Calculated properties

CsSnSbBr6 (space group P312), (11-20) surface, 7.4 Å film by hybrid DFT (HSE06) => calculated electronic band gap 3.67 eV
Sc$_2$Pd$_2$Ag (space group P4/mbm, tetragonal) by DFT (r2SCAN) => calculated electronic band gap 0.00 eV
Nb$_2$Ru$_6$B (space group Fm-3m, cubic) by hybrid DFT (HSE06) => calculated electronic band gap 0.00 eV
Y6N5F (space group C2/m), (010) surface, 15.5 Å film by DFT (PBEsol) => calculated electronic band gap 0.00 eV